DFT results

CuAl(11-2) [C2/m]/Sn(110) [I41/amd]
functional: r2SCAN+rVV10
remark: the work of separation and contact potential missed their lab checks
contact potential: -0.15 eV

TaN(11-20) [P-62m]/LaSe(100) [Fm-3m]
functional: r2SCAN+rVV10
contact potential: 2.91 eV

TaN(11-20) [P-62m]/ScPt3(100) [Pm-3m]
functional: r2SCAN+rVV10
contact potential: 0.48 eV

NiSi(001) [Pnma]/NiAs(10-11) [P63/mmc]
functional: r2SCAN+rVV10
remark: the work of separation and contact potential missed their lab checks
contact potential: -0.35 eV